We ran HISS on O vacancy with added H near the amorphous HfO2/amorphous In3GaZn2O8 interface (0.0 Å into the a-HfO2 from interface 2) (remark: one site in one model; includes a wider rearrangement of the stack; a lower structure may be missing; the passivant doesn't stay bonded at the defect; not checked against measurements) and found that its binding energy (positive if bound) relative to a free H atom (Fermi level at the VBM of amorphous In3GaZn2O8) is 5.89 eV, its binding energy (positive if bound) relative to a free H atom (Fermi level at mid-gap of amorphous In3GaZn2O8) is 4.30 eV and its binding energy (positive if bound) relative to a free H atom (Fermi level at the CBM of amorphous In3GaZn2O8) is 2.70 eV.
We ran HISS on O vacancy with added H near the amorphous HfO2/amorphous InGaZnO4 interface (5.7 Å into the a-HfO2 from interface 1) (remark: one site in one model; a lower structure may be missing; not checked against measurements) and found that its binding energy (positive if bound) relative to a free H atom (charge +2 before and after) is -0.06 eV.
When substitutional nitrogen (N_O) with additional hydrogen near the a-HfO2/a-InGaZn4O7 heterointerface (2.7 Å into the a-InGaZn4O7 from interface 1) is calculated with r2SCAN (remark: one site in one model; includes a wider rearrangement of the stack; the passivant doesn't stay bonded at the defect; not checked against measurements), the binding energy (positive if bound) relative to a free H atom (Fermi level at the VBM of amorphous InGaZn4O7) is 4.54 eV and the binding energy (positive if bound) relative to a free H atom (Fermi level at mid-gap of amorphous InGaZn4O7) is 3.87 eV.
When a Ge dangling bond (backed by three Ge) with added H near the interface of nitrided GeO2 on Ge(001) (distance from interface 1 into the Ge: 0.9 Å) is calculated with HSE06 (remark: one site in one model; a lower structure may be missing; not checked against measurements), the binding energy (positive if bound) relative to a free H atom (charge 0 before and after) is 3.03 eV, the binding energy (positive if bound) relative to a free H atom (Fermi level at the VBM of Ge) is 3.03 eV, the binding energy (positive if bound) relative to a free H atom (Fermi level at mid-gap of Ge) is 2.70 eV and the binding energy (positive if bound) relative to a free H atom (Fermi level at the CBM of Ge) is 2.37 eV.
When an O vacancy with added H near the interface of amorphous Al2O3 on amorphous In3GaZn2O8 (1.3 Å into the amorphous In3GaZn2O8 from interface 1) is calculated with HISS (remark: one site in one model; a nearby site is lower; a lower state of another sort isn't counted; a lower structure may be missing; the passivant doesn't stay bonded at the defect; not checked against measurements), the binding energy (positive if bound) relative to a free H atom (charge +2 before and after) is 2.15 eV.
When a Si dangling bond (backed by two Si and one Ge) with added H near the interface of HfO2/SiO2 on Si0.5Ge0.5(001) strained to Si (d = 0.6 Å into Si0.5Ge0.5, measured from interface 1 (SiO2 on the upper (001) face of Si0.5Ge0.5)) is calculated with HSE06 (remark: one site in one model; a lower structure may be missing; this method missed its lab check), the binding energy (positive if bound) relative to a free H atom (charge 0 before and after) is 3.46 eV, the binding energy (positive if bound) relative to a free H atom (Fermi level at the VBM of Si0.5Ge0.5) is 3.46 eV, the binding energy (positive if bound) relative to a free H atom (Fermi level at mid-gap of Si0.5Ge0.5) is 3.39 eV and the binding energy (positive if bound) relative to a free H atom (Fermi level at the CBM of Si0.5Ge0.5) is 3.02 eV.
When a Ga dangling bond (backed by two Sb and one O) with added H near the interface of Al2O3 on Ga-terminated GaSb(001) (interface 1 (cation-terminated upper (001) face of GaSb under Al2O3), 0.0 Å into GaSb) is calculated with HISS (remark: one site in one model; a lower structure may be missing; not checked against measurements), the binding energy (positive if bound) relative to a free H atom (charge 0 before and after) is 3.04 eV, the binding energy (positive if bound) relative to a free H atom (Fermi level at the VBM of GaSb) is 2.38 eV, the binding energy (positive if bound) relative to a free H atom (Fermi level at mid-gap of GaSb) is 2.82 eV and the binding energy (positive if bound) relative to a free H atom (Fermi level at the CBM of GaSb) is 2.63 eV.
We ran HSE06 on an O vacancy with added H near the interface of amorphous SiO2 on amorphous InGaZnO4 (2.2 Å into the amorphous InGaZnO4 from interface 1) (remark: one site in one model; a lower structure may be missing; the passivant doesn't stay bonded at the defect; includes a wider rearrangement of the stack; its depth differs with its charge; not checked against measurements) and found that its binding energy (positive if bound) relative to a free H atom (charge +2 before and after) is 1.94 eV, its binding energy (positive if bound) relative to a free H atom (Fermi level at the VBM of amorphous InGaZnO4) is 5.73 eV and its binding energy (positive if bound) relative to a free H atom (Fermi level at mid-gap of amorphous InGaZnO4) is 4.41 eV.
We ran HISS on an As dangling bond (backed by one As, one Ga and one In) with added H near the interface of Al2O3 on As-terminated In0.5Ga0.5As(001) (1.3 Å into the In0.5Ga0.5As from interface 2, the lower As-terminated (001) face of In0.5Ga0.5As against Al2O3) (remark: one site in one model; the defect moves or rebonds away from this site; a lower structure may be missing; not checked against measurements) and found that its binding energy (positive if bound) relative to a free H atom (Fermi level at the VBM of In0.5Ga0.5As) is 2.99 eV.
We ran r2SCAN on a regular Si-Si bond with added H near the interface of SiO2 on Si(001) (0.2 Å into the a-SiO2 from interface 2) (remark: one site in one model; the passivant doesn't stay bonded at the defect; not checked against measurements) and found that its binding energy (positive if bound) relative to a free H atom (Fermi level at the CBM of Si) is 1.49 eV.
When O vacancy with added H near the amorphous HfO2/amorphous InGa3Zn2O8 interface (5.8 Å into the a-HfO2 from interface 1) is calculated with r2SCAN (remark: one site in one model; a lower structure may be missing; the passivant doesn't stay bonded at the defect; not checked against measurements), the binding energy (positive if bound) relative to a free H atom (Fermi level at the VBM of amorphous InGa3Zn2O8) is 4.85 eV, the binding energy (positive if bound) relative to a free H atom (Fermi level at mid-gap of amorphous InGa3Zn2O8) is 3.99 eV and the binding energy (positive if bound) relative to a free H atom (Fermi level at the CBM of amorphous InGa3Zn2O8) is 3.14 eV.
We ran HSE06 on O vacancy with added H near the amorphous Al2O3/amorphous InGaZnO4 interface (2.5 Å into the a-InGaZnO4 from interface 2) (remark: one site in one model; the passivant doesn't stay bonded at the defect; includes a wider rearrangement of the stack; its depth differs with its charge; not checked against measurements) and found that its binding energy (positive if bound) relative to a free H atom (Fermi level at the CBM of amorphous InGaZnO4) is 2.93 eV.
We ran HSE06 on a Si dangling bond (backed by two O and one Ge) with added H near the interface of SiO2 on Ge(001) (1.1 Å into the a-SiO2 from interface 2) (remark: one site in one model; a nearby site is lower; a lower state of another sort isn't counted; a lower structure may be missing; this method missed its lab check) and found that its binding energy (positive if bound) relative to a free H atom (charge 0 before and after) is 3.76 eV.
We ran r2SCAN on a V_O–H complex near the a-Al2O3/bixbyite In2O3(001) interface (distance to interface 1: 2.4 Å, bixbyite In2O3 side) (remark: one site in one model; not checked against measurements) and found that its binding energy (positive if bound) relative to a free H atom (charge +1 before and after) is 3.03 eV and its binding energy (positive if bound) relative to a free H atom (Fermi level at the CBM of bixbyite In2O3) is 2.64 eV.
When an N dangling bond (backed by three Ga) with added H near the interface of Al2O3 on Al0.25Ga0.75N(0001) (depth 1.2 Å in the Al0.25Ga0.75N, N-polar (000-1) face against Al2O3, interface 2) is calculated with r2SCAN (remark: one site in one model; a lower structure may be missing; not checked against measurements), the binding energy (positive if bound) relative to a free H atom (charge 0 before and after) is 4.77 eV, the binding energy (positive if bound) relative to a free H atom (Fermi level at the VBM of Al0.25Ga0.75N) is 4.77 eV, the binding energy (positive if bound) relative to a free H atom (Fermi level at mid-gap of Al0.25Ga0.75N) is 4.31 eV and the binding energy (positive if bound) relative to a free H atom (Fermi level at the CBM of Al0.25Ga0.75N) is 2.87 eV.
We ran HISS on a C dangling bond (backed by three Si, a C adatom over a second-layer C) with added H near the interface of SiO2 on the polar faces of 4H-SiC (model 2) (d = 0.4 Å into a-SiO2 from interface 1, 4H-SiC(0001) Si face / a-SiO2) (remark: one site in one model; a lower structure may be missing; the defect moves or rebonds away from this site; the same calculation in HSE06 missed its lab check) and found that its binding energy (positive if bound) relative to a free H atom (charge +1 before and after) is 2.17 eV and its binding energy (positive if bound) relative to a free H atom (Fermi level at the VBM of 4H-SiC) is 3.97 eV.
When O vacancy with added H near the amorphous Al2O3/amorphous SiO2 interface (0.6 Å into the a-Al2O3 from interface 1) is calculated with r2SCAN (remark: one site in one model; not checked against measurements), the binding energy (positive if bound) relative to a free H atom (charge 0 before and after) is 1.49 eV.
We ran HSE06 on an N DB (two Si backbonds) + H near the Si3N4/Si(001) interface (0.4 Å into the a-Si3N4 from interface 1) (remark: one site in one model; the defect moves or rebonds away from this site; a lower structure may be missing; not checked against measurements) and found that its binding energy (positive if bound) relative to a free H atom (charge 0 before and after) is 3.31 eV, its binding energy (positive if bound) relative to a free H atom (Fermi level at the VBM of Si) is 3.02 eV, its binding energy (positive if bound) relative to a free H atom (Fermi level at mid-gap of Si) is 3.31 eV and its binding energy (positive if bound) relative to a free H atom (Fermi level at the CBM of Si) is 2.77 eV.
We ran HSE06 on substitutional germanium (Ge_In) with additional hydrogen near the a-HfO2/a-In2O3 heterointerface (3.1 Å into the a-In2O3 from interface 1) (remark: one site in one model; not checked against measurements) and found that its binding energy (positive if bound) relative to a free H atom (charge +2 before and after) is 4.72 eV.
When a Ge dangling bond (backed by three Ge) with added H near the interface of HfO2 on Ge(001) (0.4 Å into the Ge from interface 1, the upper (001) face of Ge against HfO2) is calculated with HSE06 (remark: one site in one model; a lower structure may be missing; not checked against measurements), the binding energy (positive if bound) relative to a free H atom (charge 0 before and after) is 2.78 eV, the binding energy (positive if bound) relative to a free H atom (Fermi level at the VBM of Ge) is 2.78 eV, the binding energy (positive if bound) relative to a free H atom (Fermi level at mid-gap of Ge) is 2.52 eV and the binding energy (positive if bound) relative to a free H atom (Fermi level at the CBM of Ge) is 2.19 eV.
We ran HSE06 on an O vacancy with added H near the interface of Si4O5N2 on Si(001) (0.3 Å into the amorphous Si4O5N2 from interface 1) (remark: one site in one model; not checked against measurements) and found that its binding energy (positive if bound) relative to a free H atom (charge 0 before and after) is 1.82 eV, its binding energy (positive if bound) relative to a free H atom (Fermi level at the VBM of Si) is 2.54 eV and its binding energy (positive if bound) relative to a free H atom (Fermi level at mid-gap of Si) is 1.98 eV.
When a V_Ga–H complex near the a-Al2O3/a-InGa3Zn2O8 interface (2.2 Å into the a-InGa3Zn2O8 from interface 1) is calculated with HISS (remark: one site in one model; the defect moves or rebonds away from this site; not checked against measurements), the binding energy (positive if bound) relative to a free H atom (charge -2 before and after) is 4.98 eV and the binding energy (positive if bound) relative to a free H atom (Fermi level at the CBM of amorphous InGa3Zn2O8) is 3.23 eV.
When P on Si's site with added H near the interface of HfO2/SiO2 on Si0.75Ge0.25(001) strained to Si (d = 3.1 Å into Si0.75Ge0.25, measured from interface 1 (SiO2 on the upper (001) face of Si0.75Ge0.25)) is calculated with HSE06 (remark: one site in one model; the passivant doesn't stay bonded at the defect; not checked against measurements), the binding energy (positive if bound) relative to a free H atom (Fermi level at the VBM of Si0.75Ge0.25) is 1.19 eV, the binding energy (positive if bound) relative to a free H atom (Fermi level at mid-gap of Si0.75Ge0.25) is 1.64 eV and the binding energy (positive if bound) relative to a free H atom (Fermi level at the CBM of Si0.75Ge0.25) is 2.10 eV.
We ran HISS on an O DB (two Hf backbonds) + H near the a-HfO2/ML-WSe2 interface (1.0 Å into the a-HfO2 from interface 2) (remark: one site in one model; a lower structure may be missing; not checked against measurements) and found that its binding energy (positive if bound) relative to a free H atom (Fermi level at the VBM of monolayer WSe2) is 4.12 eV, its binding energy (positive if bound) relative to a free H atom (Fermi level at mid-gap of monolayer WSe2) is 3.21 eV and its binding energy (positive if bound) relative to a free H atom (Fermi level at the CBM of monolayer WSe2) is 2.30 eV.